DFT results

Hf₄CN₃ (101̄0) surface (P3̄m1, #164), 5.5 Å thick layer; HSE; workfunction 3.6 eV